DFT results

rev-vdW-DF2 with HSE06 band edges predicts that Ga incorporated on the Hf sublattice (GaHf) in orthorhombic ordered Hf₀.₅Zr₀.₅O₂ in Cmmm (chemical potentials referenced to the elemental phases) (remark: not checked against measurements) has a formation energy (EF = Eg/2) of 5.60 eV and a stable charge state q at midgap EF of -1 e.
HSE06 gives Au incorporated on the C sublattice (AuC) in 4H-carborundum (Wyckoff site 2b, CN = 4 (Si), d_avg = 1.88 Å, elemental reservoirs) (remark: not checked against measurements) a formation energy (EF = Eg/2) of 6.97 eV, a stable charge state q at midgap EF of 2 e, a formation energy in the +3 charge state with the Fermi level at the valence band maximum of 2.75 eV, a formation energy in the +2 charge state with the Fermi level at the valence band maximum of 3.83 eV, a formation energy in the +1 charge state with the Fermi level at the valence band maximum of 5.40 eV and a formation energy in the 0 charge state with the Fermi level at the valence band maximum of 7.67 eV.
r2SCAN with HSE06 band edges gives Ag at an interstitial site (Agᵢ) in t-zirconium oxide (chemical potentials referenced to the elemental phases) (remark: a lower state may be missing; not checked against measurements) a formation energy (EF = Eg/2) of 4.80 eV and a stable charge state q at midgap EF of 1 e.
rev-vdW-DF2 with HSE06 band edges gives F incorporated on the O sublattice (FO) in alpha-gallia in R-3c (chemical potentials referenced to the elemental phases) (remark: not checked against measurements) a formation energy (EF = Eg/2) of -1.17 eV and a stable charge state q at midgap EF of 1 e.
r2SCAN+rVV10 with HSE06 band edges predicts that C incorporated on the Se sublattice (CSe) in alpha-germanium monoselenide (chemical potentials referenced to the elemental phases) (remark: not checked against measurements) has a formation energy (EF = Eg/2) of 3.19 eV and a stable charge state q at midgap EF of -2 e.
HSE06 predicts that Co incorporated on the Ga sublattice (CoGa) in gallium(III) antimonide-I (chemical potentials referenced to the elemental phases) (remark: an unsure finite-size correction; a hybrid suits this metal reservoir poorly; not checked against measurements) has a formation energy (EF = Eg/2) of 0.54 eV, a stable charge state q at midgap EF of -1 e, a formation energy in the 0 charge state with the Fermi level at the valence band maximum of 0.92 eV and a formation energy in the -1 charge state with the Fermi level at the valence band maximum of 0.98 eV.
r2SCAN+rVV10 with HSE06 band edges gives Sn incorporated on the W sublattice (SnW) in 2H-tungsten(IV) selenide in P6₃/mmc (chemical potentials referenced to the elemental phases) (remark: not checked against measurements) a formation energy (EF = Eg/2) of 3.99 eV and a stable charge state q at midgap EF of -1 e.
rev-vdW-DF2 with HSE06 band edges gives Re incorporated on the Ge sublattice (ReGe) in tetragonal ordered Ge₀.₂₅Si₀.₇₅ in P-4m2 (ordered alloy, chemical potentials referenced to the elemental phases) (remark: not checked against measurements) a formation energy (EF = Eg/2) of 2.57 eV and a stable charge state q at midgap EF of -1 e.
HSE06 gives Hf incorporated on the Si sublattice (HfSi) in zincblende Ge₀.₅Si₀.₅ (chemical potentials referenced to the elemental phases) (remark: a hybrid suits this metal reservoir poorly; not checked against measurements) a formation energy (EF = Eg/2) of 2.35 eV, a stable charge state q at midgap EF of 0.00 e, a formation energy in the +2 charge state with the Fermi level at the valence band maximum of 2.26 eV, a formation energy in the +1 charge state with the Fermi level at the valence band maximum of 2.29 eV and a formation energy in the 0 charge state with the Fermi level at the valence band maximum of 2.35 eV.
r2SCAN with HSE06 band edges predicts that Ge incorporated on the Ti sublattice (GeTi) in rutile titania (chemical potentials referenced to the elemental phases) (remark: not checked against measurements) has a formation energy (EF = Eg/2) of 4.70 eV and a stable charge state q at midgap EF of 0.00 e.
r2SCAN+rVV10 with HSE06 band edges predicts that Cr at an interstitial site (Crᵢ) in 3R-molybdenum(IV) sulfide in R3m (chemical potentials referenced to the elemental phases) (remark: a lower state may be missing; not checked against measurements) has a formation energy (EF = Eg/2) of 0.86 eV and a stable charge state q at midgap EF of 1 e.
r2SCAN with HSE06 band edges predicts that Cu at an interstitial site (Cuᵢ) in bixbyite indium sesquioxide (chemical potentials referenced to the elemental phases) (remark: a lower state may be missing; not checked against measurements) has a formation energy (EF = Eg/2) of 1.02 eV and a stable charge state q at midgap EF of 2 e.